- LaPO₄ [I4₁/a, #88]: r²SCAN + SOC SOC-induced valence-band spin splitting 0.00 meV, valence-band linear Rashba/Dresselhaus spin-splitting coefficient 0.00 eV Å, conduction-band spin splitting 0.00 meV, SOC-induced spin-splitting parameter α (conduction band) 0.00 eV Å
- AuCs₆I₂Br₃ [C2/m, #12]: r²SCAN + SOC SOC-induced valence-band spin splitting 0.00 meV, valence-band linear Rashba/Dresselhaus spin-splitting coefficient 0.00 eV Å, conduction-band spin splitting 0.00 meV, SOC-induced spin-splitting parameter α (conduction band) 0.00 eV Å
- C₆H₁₂N₂O₈ [P2₁/c, #14]: r²SCAN + SOC SOC-induced valence-band spin splitting 0.00 meV, valence-band linear Rashba/Dresselhaus spin-splitting coefficient 0.00 eV Å, conduction-band spin splitting 0.00 meV, SOC-induced spin-splitting parameter α (conduction band) 0.00 eV Å
- RbBeScSe3 [P21/m]: r²SCAN + SOC SOC-induced valence-band spin splitting 0.00 meV, valence-band linear Rashba/Dresselhaus spin-splitting coefficient 0.00 eV Å, conduction-band spin splitting 0.00 meV, SOC-induced spin-splitting parameter α (conduction band) 0.00 eV Å
- Ta₂Rb₄S₁₁ [Pca2₁, #29]: r²SCAN + SOC SOC-induced valence-band spin splitting 0.00 meV, conduction-band spin splitting 6 meV
- AgAuF6 [P312]: r²SCAN + SOC SOC-induced valence-band spin splitting 28 meV, conduction-band spin splitting 56 meV
- Sr₂Si₅N₈ [Pmn2₁, #31]: r²SCAN + SOC SOC-induced valence-band spin splitting 2 meV, conduction-band spin splitting 0.00 meV
- K5CuO2S [P4/mmm]: r²SCAN + SOC SOC-induced valence-band spin splitting 0.00 meV, valence-band linear Rashba/Dresselhaus spin-splitting coefficient 0.00 eV Å, conduction-band spin splitting 0.00 meV, SOC-induced spin-splitting parameter α (conduction band) 0.00 eV Å